An O atom (bonded to 3 Ga; 2.52 Å from the defect) at interstitial H (charge +1; as a hydroxyl; nearest metals Ga at 2.2 Å, Ga at 2.3 Å, Ga at 2.6 Å, Ga at 2.8 Å and Ga at 3.4 Å) in amorphous Ga-Zn oxide (Ga:Zn = 2:1) was studied in HSE06 on r2SCAN geometries (remark: such values missed their lab check; a learned potential made the glass), where its quadrupole coupling C_Q of ¹⁷O equals 5.11 MHz.
An O atom (bonded to 2 In, 1 Ga and 1 Zn; 3.00 Å from the defect) at interstitial H (charge -1; as a hydroxyl; nearest metals Ga at 2.3 Å, In at 2.4 Å, Zn at 2.7 Å, In at 2.7 Å and Zn at 2.8 Å) in amorphous multicomponent oxide with In, Ga and Zn cations in a mole ratio of 2:1:2 was studied in LAK on r2SCAN geometries (remark: such values missed their lab check; a learned potential made the glass; it may ionize in a larger cell; metals trap two of the electrons, and in HSE06 such forms are almost never as stable as charge +1), where its quadrupole coupling C_Q of ¹⁷O equals -1.86 MHz.
Within HSE06 on r2SCAN geometries, an O atom (bonded to 2 In, 1 Ga and 1 Zn; 2.88 Å from the defect) at interstitial H (charge -1; as a hydroxyl; nearest metals Zn at 2.3 Å, Zn at 2.3 Å, Ga at 2.5 Å, Ga at 2.8 Å and In at 3.0 Å) in amorphous multicomponent oxide with In, Ga and Zn cations in a mole ratio of 1:1:2 (remark: such values missed their lab check; a learned potential made the glass; metals trap two of the electrons, and in HSE06 such forms are almost never as stable as charge +1) is found to have a quadrupole coupling C_Q of ¹⁷O of 3.46 MHz.
Within HSE06 on r2SCAN geometries, an O atom (bonded to 3 In and 1 Zn; 3.14 Å from the defect) at an O vacancy (charge +2; the missing O was bonded to 2 In and 1 Ga; nearest metals Ga at 2.4 Å, In at 2.6 Å, Ga at 3.2 Å, In at 3.3 Å and Zn at 3.4 Å) in amorphous multicomponent oxide with In, Ga and Zn cations in a mole ratio of 3:1:2 (remark: such values missed their lab check; a learned potential made the glass; the sign means little, as η is near 1) is found to have a quadrupole coupling C_Q of ¹⁷O of -3.22 MHz.
An O atom (bonded to 3 Ga and 1 Zn at 1.92 to 2.14 Å) in reduced-density amorphous InGaZnO4 (ρ = 5.53 g cm⁻³) (defect-free, quenched sample 7) was studied in LAK on r2SCAN geometries (remark: such values missed their lab check; a learned potential made the glass), where its quadrupole coupling C_Q of ¹⁷O equals 3.97 MHz.
An O atom (bonded to 3 Ga; 3.95 Å from the defect) at interstitial H (charge -1; as a hydroxyl; nearest metals Ga at 2.4 Å, Ga at 2.7 Å, Ga at 3.6 Å, Ga at 3.7 Å and Ga at 3.7 Å) in amorphous-phase Ga2O3 was studied in DFT (r2SCAN) (remark: such values missed their lab check; a learned potential made the glass; metals trap two of the electrons, and in HSE06 such forms are almost never as stable as charge +1), where its quadrupole coupling C_Q of ¹⁷O equals 5.88 MHz and its field-gradient asymmetry η equals 0.39.
An O atom (bonded to 2 In and 2 Zn; 3.42 Å from the defect) at interstitial H (charge -1; as a hydroxyl; nearest metals Zn at 2.5 Å, Ga at 2.8 Å, In at 2.8 Å, In at 3.0 Å and In at 3.0 Å) in amorphous multicomponent oxide with In, Ga and Zn cations in a mole ratio of 2:1:1 was studied in HSE06 on r2SCAN geometries (remark: such values missed their lab check; a learned potential made the glass; it may ionize in a larger cell; metals trap two of the electrons, and in HSE06 such forms are almost never as stable as charge +1), where its quadrupole coupling C_Q of ¹⁷O equals -1.44 MHz.
Within HSE06 on r2SCAN geometries, an O atom (bonded to 2 In and 2 Zn; 2.71 Å from the defect) at interstitial H (charge -1; as a hydroxyl; nearest metals Zn at 2.3 Å, Zn at 2.4 Å, Zn at 2.4 Å, Zn at 2.5 Å and In at 2.8 Å) in amorphous In-Zn oxide (In:Zn = 1:5) (remark: such values missed their lab check; a learned potential made the glass; it may ionize in a larger cell; metals trap two of the electrons, and in HSE06 such forms are almost never as stable as charge +1) is found to have a quadrupole coupling C_Q of ¹⁷O of -2.00 MHz.
Within HSE06 on r2SCAN geometries, an O atom (bonded to 3 In and 1 Ga at 1.85 to 2.40 Å) in amorphous multicomponent oxide with In, Ga and Zn cations in a mole ratio of 5:1:3 (defect-free, quenched sample 1) (remark: such values missed their lab check; a learned potential made the glass) is found to have a quadrupole coupling C_Q of ¹⁷O of 2.68 MHz.
An O atom (of a hydroxyl; neighbours Zn at 2.06 Å (which has 4 O), In at 2.21 Å (5 O), In at 2.37 Å (5 O); H at 0.990 Å; 0.99 Å from the defect) at interstitial H (charge -1; as a hydroxyl; nearest metals Zn at 2.3 Å, Zn at 2.4 Å, Ga at 2.5 Å, In at 2.7 Å and In at 3.0 Å) in amorphous multicomponent oxide with In, Ga and Zn cations in a mole ratio of 1:2:1 was studied in LAK on r2SCAN geometries (remark: such values missed their lab check; a learned potential made the glass; metals trap two of the electrons, and in HSE06 such forms are almost never as stable as charge +1), where its quadrupole coupling C_Q of ¹⁷O equals -4.85 MHz and its field-gradient asymmetry η equals 0.49.
Within DFT (r2SCAN), an O atom (bonded to 2 In, 1 Ga and 1 Zn; 2.88 Å from the defect) at an O vacancy holding one H (charge +1; as H on metal; the missing O was bonded to 1 In, 1 Ga and 1 Zn; nearest metals Ga at 1.8 Å, In at 2.1 Å, Zn at 2.4 Å, In at 3.2 Å and Zn at 3.3 Å) in amorphous multicomponent oxide with In, Ga and Zn cations in a mole ratio of 4:2:3 (remark: such values missed their lab check; a learned potential made the glass) is found to have a quadrupole coupling C_Q of ¹⁷O of 2.49 MHz and a field-gradient asymmetry η of 0.22.
An O atom (bonded to 1 Ga and 3 Zn at 1.88 to 2.02 Å) in amorphous ternary oxide containing gallium and zinc in a mole ratio of 1 to 5 (defect-free, quenched sample 1) was studied in HSE06 on r2SCAN geometries (remark: such values missed their lab check; a learned potential made the glass), where its quadrupole coupling C_Q of ¹⁷O equals 3.06 MHz.
Within DFT (r2SCAN), an O atom (bonded to 2 In and 2 Zn; 3.94 Å from the defect) at an O vacancy (charge 0; the missing O was bonded to 1 In and 2 Zn; nearest metals Zn at 1.6 Å, Zn at 1.7 Å, In at 1.9 Å, Zn at 3.0 Å and Zn at 3.0 Å) in amorphous multicomponent oxide with In, Ga and Zn cations in a mole ratio of 1:3:6 (remark: such values missed their lab check; a learned potential made the glass) is found to have a quadrupole coupling C_Q of ¹⁷O of 2.23 MHz and a field-gradient asymmetry η of 0.88.
Within DFT (r2SCAN), an O atom (bonded to 2 Ga and 1 Zn; 2.77 Å from the defect) at interstitial H (charge -1; as H on metal; nearest metals Zn at 1.6 Å, Ga at 2.2 Å, Zn at 2.7 Å, Ga at 2.9 Å and In at 3.0 Å) in amorphous In-Ga-Zn oxide (In:Ga:Zn = 1:3:2) (remark: such values missed their lab check; a learned potential made the glass; usually not the lowest form at this charge) is found to have a quadrupole coupling C_Q of ¹⁷O of 4.09 MHz and a field-gradient asymmetry η of 0.61.
Within DFT (r2SCAN), an O atom (bonded to 3 In and 1 Zn; 3.70 Å from the defect) at interstitial H (charge -1; as a hydroxyl; nearest metals In at 2.5 Å, In at 2.6 Å, Zn at 2.6 Å, Zn at 2.7 Å and In at 2.9 Å) in amorphous multicomponent oxide with In, Ga and Zn cations in a mole ratio of 5:1:6 (remark: such values missed their lab check; a learned potential made the glass; it may ionize in a larger cell; metals trap two of the electrons, and in HSE06 such forms are almost never as stable as charge +1; includes a lasting rearrangement of the glass) is found to have a quadrupole coupling C_Q of ¹⁷O of 2.35 MHz and a field-gradient asymmetry η of 0.32.
An O atom (bonded to 3 In and 1 Zn; 3.36 Å from the defect) at interstitial H (charge -1; as H on metal; nearest metals In at 1.9 Å, In at 2.1 Å, In at 2.9 Å, In at 3.2 Å and In at 3.7 Å) in amorphous multicomponent oxide with In, Ga and Zn cations in a mole ratio of 3:1:1 was studied in HSE06 on r2SCAN geometries (remark: such values missed their lab check; a learned potential made the glass; usually not the lowest form at this charge; includes a lasting rearrangement of the glass), where its quadrupole coupling C_Q of ¹⁷O equals -2.56 MHz.